First-principles data

Calculations on BONH2 (space group P1) with HSE06 yield a calculated band-gap energy of 5.40 eV.
Calculations on SnP2O7 (space group P2_1/c, monoclinic) with G0W0 with spin-orbit coupling yield a calculated band-gap energy of 7.88 eV.
Calculations on Ba5Sb3 (space group P6_3/mcm, hexagonal) with r²SCAN+rVV10 yield a calculated band-gap energy of 0.24 eV.
Calculations on Ba(IO3)2·H2O (space group P-1, triclinic) with DD-r²SCANH with spin-orbit coupling yield a calculated band-gap energy of 6.51 eV.